formula & symmetry & case & theory & remark & result \\
\hline
triclinic VZnSc$_2$O$_6$ & P1 & fluorine substituting for oxygen (site 3 of 6), 1/18 substitution & r2SCAN-L & doubtful: it includes the strain energy of another functional's geometry & substitution energy -0.39 eV \\
(0 1 0) monoclinic Ni$_3$PdCo$_2$ surface & C2/m & d$_{slab}$ = 11.4 Å & r²SCAN & - & work function φ 4.31 eV \\